Crystal & Symmetry & Method & Remark & net magnetization [μ_B/atom] \\
\hline
triclinic Be3Sb2P4 & P1 & r²SCAN+rVV10 & - & 0.0 \\
orthorhombic CaMgIn2O5 & Cmcm & DFT-r2SCAN & - & 0.0 \\
MgScGaO4 & Imma & r²SCAN+U & - & 0.0 \\
monoclinic Cu2IrO4 & P2/m & r²SCAN+rVV10 & - & 0.0 \\
monoclinic Nb4Ge3 & C2/m & DFT-r2SCAN & - & 0.0 \\
monoclinic Cu2SnO5 & P21/c & r²SCAN+rVV10 & the magnetic order is undecided & 0.0 \\
trigonal NiCoMnMo4B7N7SeS7Br3Cl3 & P-3 & r²SCAN+rVV10 & - & 0.0 \\
NaAlH4 & P21/c & r²SCANh & - & 0.0 \\
monoclinic LaMg3N3 & Pc & r²SCAN+rVV10 & - & 0.0 \\
La2MgIn & F-43m & DFT-r2SCAN & - & 0.0 \\
monoclinic Ga2RuO5 & Pc & DFT-r2SCAN & - & 0.0 \\
triclinic Bi2IrO7 & P-1 & r²SCAN+rVV10 & - & 0.0 \\
trigonal Sc4ZrN2 & P3m1 & DFT-r2SCAN & the magnetic order is undecided & 0.1 \\
lammerite (Cu3(AsO4)2) & - & r²SCAN+U & - & 0.0 \\
Sc2NbO5 & Pnnm & DFT-r2SCAN & - & 0.0 \\
In3As4Br9 & R3m & r²SCAN+rVV10 & - & 0.0 \\
tetragonal Y2S3 & P-4m2 & r²SCAN+rVV10 & - & 0.0 \\
Mn3Ni2Be20Al5 & Imm2 & DFT-r2SCAN & - & 0.0 \\
NaBaGeTaO6 & F-43m & DFT-r2SCAN & - & 0.0 \\
La2ZnO4 & I4/mmm & DFT-r2SCAN & - & 0.0 \\
orthorhombic Sn2VO6 & Amm2 & r²SCAN+U+rVV10 & the magnetic order is undecided & 0.1 \\
orthorhombic Sc3AsSe6 & C2221 & r²SCAN+rVV10 & - & 0.0 \\
orthorhombic La2Fe3CoGe4 & C222 & DFT-PBEsol & - & 0.0 \\
triclinic Ti8OsCu2Te & P-1 & HSE06+D3 & - & 0.0 \\